Simulation summary

onefold-coordinated O dangling bond (one Si neighbour) near the interface of SiO2 on Si(001), model 4, 7.4 Å from interface 1 on the amorphous SiO2 side, EF at the valence-band top of Si, relative to molecular H2 by HISS (remark: one site in one model; not checked against measurements) -> formation energy of the defect in charge state 0 relative to the same site passivated by hydrogen 3.29 eV, formation energy of the defect in charge state -1 relative to the same site passivated by hydrogen 3.60 eV
an adlayer of atomic H on Si-terminated TaSi2(10-12), 1.53 nm² cell by rev-vdW-DF2 (remark: not checked against measurements; the surface itself rearranges) -> mean formation energy per adsorbate at 15.7 per nm², against H2(g) -0.17 eV, mean formation energy per adsorbate at 17.7 per nm², against H2(g) -0.15 eV, mean formation energy per adsorbate at 21.6 per nm², against H2(g) -0.09 eV
bare a-Al2O3 slab, reaction Al* + TiF4(g) → [1 Ti in Al's place, with 1 F adsorbed]* + AlF3(g) at a top Al atom (originally bonded to 3 O), 1.11 nm² surface cell by r²SCAN+rVV10 (remark: not checked against measurements; one patch of a glass that a learned potential made) -> energy of reaction for the conversion -0.67 eV
rutile SnO2, N-on-O substitution (N_O), charge-neutral paramagnetic centers with 1 unpaired electron, N_def = 1×10^20 cm^-3 by HSE06 (partly with r²SCAN force constants) + T-matrix and Boltzmann transport (remark: the same calculation in r2SCAN missed its lab check; leaves out scattering by the defect's spin or reorientation) -> average inverse relaxation time for phonon-defect scattering at 1.5 THz 0.10 ns⁻¹, average inverse relaxation time for phonon-defect scattering at 2 THz 0.38 ns⁻¹, average inverse relaxation time for phonon-defect scattering at 3 THz 3.4 ns⁻¹, average inverse relaxation time for phonon-defect scattering at 4 THz 6.0 ns⁻¹, average inverse relaxation time for phonon-defect scattering at 6 THz 5.2 ns⁻¹, average inverse relaxation time for phonon-defect scattering at 8 THz 22 ns⁻¹
pair of neutral Sr and Cd atoms in vacuum, classical trajectories on the repulsive branch of the lowest potential curve found, Cd impinging on stationary Sr, laboratory impact energy by scalar-relativistic r²SCAN (remark: not checked against measurements) -> nuclear stopping cross section at 228 eV 567 eV Å², nuclear stopping cross section at 685 eV 1060 eV Å², nuclear stopping cross section at 2283 eV 2010 eV Å², nuclear stopping cross section at 6849 eV 3170 eV Å²
monoclinic (P21/c) Hf0.5Zr0.5O2 with La on 6.25% and Ce on 3.12% of cation sites and compensating vacancies on 1.56% of O sites, no applied stress, one SQS realization with cell contents Zr15Hf14La2CeO63 by r²SCAN+rVV10 -> cell angle beta 98.1 deg, average volume per cation 35.34 Å3
hydrogen adatom on the clean InAs (110) surface, 0.64 adsorbates per nm² by r²SCAN+rVV10 -> energy cost of deforming the surface to its adsorbed geometry 1.29 eV, interaction energy of the strained adsorbate and surface in the distortion/interaction analysis -3.10 eV, nonlocal dispersion contribution to the adsorption energy -0.02 eV, ΔZPE_ads 0.20 eV, maximum harmonic frequency of the adsorbate 2156 1/cm
adsorbed SiH2F2 on Si-terminated NbSi2(10-12) by rev-vdW-DF2 (remark: some starts fell apart, so it may be short-lived) -> ΔE_ZPE upon adsorption -0.02 eV, sum of net atomic Bader charges over the adsorbate -0.63 e, adsorption-induced work function shift Δφ for a surface area of 1.53 nm² per adsorbate 0.23 eV, maximum harmonic vibrational wavenumber of the adsorbate 1478 1/cm
reaction MoO(acac)2(OH)* + H* → MoO(acac)2* + H2O* on Mo(321), acac: acetylacetonate by harmonic transition-state theory on rev-vdW-DF2 (remark: this method missed its lab check on barriers; a lower path, on which other bonds change too, may exist; only an estimate, as no saddle converged) -> log10 of the forward reaction rate per site in s⁻¹ at unit coverages and 200 °C -16.6, log10 of the forward reaction rate per site in s⁻¹ at unit coverages and 300 °C -11.2, log10 of the forward reaction rate per site in s⁻¹ at unit coverages and 400 °C -7.4, log10 kb (s⁻¹ per site, unit coverages) at 300 °C -3.0
bcc Ta by r²SCAN+SOC + Boltzmann transport (remark: the mean free path is too short for Boltzmann transport to be reliable) -> electron-phonon resistivity ρe-ph at T = 295 K 14.4 μΩ·cm, electron-phonon resistivity ρe-ph at T = 373 K 18.4 μΩ·cm, electron-phonon resistivity ρe-ph at T = 673 K 33.7 μΩ·cm
amorphous AlOF, reaction Al(hfac)* + 2 F* → Al vacancy + AlF2(hfac)(g) at a top Al atom (originally bonded to 4 F and 2 O), in a rebuilt form of the surface, 1.39 nm² cell by HSE06-D3(BJ)//r²SCAN+rVV10 (remark: not checked against measurements; a state may be metastable; one site of one small amorphous model) -> etch product desorption energy 4.60 eV
N on O's site in amorphous In2O3, at an O site originally bonded to In at 2.02 Å, In at 2.10 Å, In at 2.16 Å by r2SCAN (remark: a learned potential made the glass; not checked against measurements, and a related check on crystals missed; one site in one model; in a larger cell the conduction band may take its electrons) -> energy change on filling the oxygen vacancy from ½N2 (charge 0 before and -1 after, Fermi level at the conduction band edge, negative if favourable) 1.57 eV, energy change on filling the oxygen vacancy from ½N2 (charge +2 before and -1 after, Fermi level at the conduction band edge, negative if favourable) 2.76 eV
wurtzite ZnO, Ag-on-Zn substitution (Ag_Zn), overall spin moment 1 μB when the defect charge is 0, 0 μB when it is -1 by HISS (remark: such values missed their lab check) -> PL band width W(0 K) for electron capture by the 0 state 0.52 eV, full width at half maximum of the emission band at 0 K for hole capture at charge -1 0.44 eV
non-crystalline Si3N4 with areal densities of 4.3 F and 4.3 NH per square nanometre, reaction Hf(NMe2)4 → Hf(NMe2)3* + NMe2* (opening one of the surface's Si-N bonds; Hf(NMe2)4 = tetrakis(dimethylamido)hafnium), surface cell area 1.16 nm², p = 10 Pa by transition-state theory on optB88-vdW//r²SCAN+rVV10 (remark: r2SCAN+rVV10 missed its lab check on sticking probabilities; crowded by its periodic images; its edge-sharing tetrahedra may be unusually reactive; one patch of a glass that a learned potential made; the product can fall back, so it assumes a further step that takes 1 s; the saddle may be that of another motion; the slab has a lower form) -> log₁₀ of the net reaction rate per surface site (s⁻¹) at 150 °C, side reactions ignored 0.9, log₁₀ of the net reaction rate per surface site (s⁻¹) at 250 °C, side reactions ignored -2.5, log₁₀ of the net reaction rate per surface site (s⁻¹) at 350 °C, side reactions ignored -4.8, log₁₀ of the net reaction rate per surface site (s⁻¹) at 450 °C, side reactions ignored -6.5
Si-face 4H-SiC(0001) with 1 ML of H in on-top sites, C atom (in CHF2; bonded to H and 2 F, and to Si of the surface) of reacted CF2 (turned into CHF2 (with H from the slab, on Si)), adsorbate coverage of 1.02 per nm² by PBEsol ΔSCF on r²SCAN+rVV10 geometries (remark: not checked against measurements; other products may be lower) -> C 1s CLS relative to C coordinated to 2 F in an isolated CF2 molecule -4.76 eV
Bi(NMe2)3 adsorbed on bare Cu(111), coverage 0.67 × 10¹⁴ cm⁻², molecular state by vdW-DF2 (remark: the same calculation in r2SCAN+rVV10 missed its lab check; partly dissociated, with a bond stretched by over 18%; at best metastable, as a reacted form is lower in r2SCAN+rVV10) -> E_slab+ads − E_slab − E_ads,free -1.30 eV
amorphous In-Ga-Zn oxide (In:Ga:Zn = 2:2:1), Ga atom (bonded to 5 O; to 4 O without the defect; 2.58 Å from the defect) at interstitial H (charge -1; as a hydroxyl; nearest metals Ga at 2.4 Å, Zn at 2.4 Å, Ga at 2.6 Å, In at 2.8 Å and Zn at 2.9 Å) by r2SCAN (remark: such values missed their lab check; a learned potential made the glass; it may ionize in a larger cell; metals trap two of the electrons, and in HSE06 such forms are almost never as stable as charge +1) -> ⁷¹Ga QCC (C_Q) -20.0 MHz, electric field gradient asymmetry parameter 0.31
α-quartz SiO2(0001) with initially 9.7 Q2 silanols (OH groups) per nm², after 5.6 HCl per nm² have adsorbed, 1.44 nm² surface cell by r²SCAN+rVV10 -> mean net atomic charge (Bader) of added Cl with 1 H neighbours -0.41 e, r(Cl-H), average bond length for added Cl atoms bonded to 1 H 1.338 Å
WC [No. 187], O randomly substituted for C, 24% of C sites, equivalent to 11.8 per 100 total lattice sites by PBEsol -> minimum interatomic distance r_min for O-O pairs 2.59 Å, minimum interatomic distance r_min for O-C pairs 2.58 Å, minimum interatomic distance r_min for O-W pairs 1.97 Å, minimum interatomic distance r_min for C-C pairs 2.80 Å, minimum interatomic distance r_min for C-W pairs 2.08 Å, minimum interatomic distance r_min for W-W pairs 2.55 Å
formation of [Ga(C2H3O3)(H2O)4]²⁺ and 2 H2O from [Ga(H2O)6]³⁺ and C2H3O3⁻ in aqueous solution, ligand, in any protonation state: glycolate by ωB97M-V/SMD//B3LYP-D4 with no outer waters (remark: this method missed its lab check; the method's mean absolute error on like measurements is 8.1 log units) -> lg K for complex formation at 25 °C 12.1, standard reaction Gibbs energy at 25 °C -68.9 kJ mol⁻¹
a-InGaZnO4, O atom (of a hydroxyl; neighbours Zn at 2.01 Å (which has 4 O), Zn at 2.02 Å (5 O), In at 2.17 Å (6 O); H at 1.002 Å; 1.0 Å from the defect) at an O vacancy holding two H (charge +2; as one H on metal and a hydroxyl; the missing O was bonded to 1 In, 1 Ga and 1 Zn; nearest metals Ga at 1.8 Å, In at 2.4 Å, Zn at 2.5 Å, Zn at 3.0 Å and Ga at 3.6 Å) by LAK ΔSCF on r²SCAN geometries (remark: a learned potential made the glass; without the cell's charged background, about 0.2 eV higher per unit of positive charge) -> ΔEB(O 1s) with respect to the pristine-film O average 1.09 eV
SiCl4 adsorbed on hydroxylated monoclinic HfO2(-111), with 2.3 terminal OH, 2.3 bridging OH and 2.3 H2O per nm², coverage 0.76 per nm², intact by r²SCAN+rVV10 (remark: at best metastable, as a reacted form is lower in r2SCAN+rVV10; a bond of the surface opens) -> energy cost of deforming the surface to its adsorbed geometry 2.78 eV, adsorbate distortion energy 4.09 eV, interaction energy of the strained adsorbate and surface in the distortion/interaction analysis -8.34 eV, nonlocal dispersion contribution to the adsorption energy -0.64 eV, ΔZPE_ads 0.03 eV, maximum harmonic frequency of the adsorbate 663 1/cm
H⁺ fragment ion production via e⁻ + GeH2(CO) → GeH(CO) + H⁺ + 2e⁻ in the gas phase by ωB97M-V//ωB97X-D3(BJ) (remark: not checked against measurements) -> thermochemical threshold at 0 K 16.19 eV
reaction Ni(CH2CHCH2)Cp(g) + SiH4(g) → NiSi(s) + 8/5 CpH(g) + 11/5 H2(g) by ωB97M(2) with measured sublimation enthalpies and rev-vdW-DF2's formation energy of the solid (remark: the same calculation in ωB97M-V missed its lab check) -> enthalpy of reaction at 298 K -0.10 eV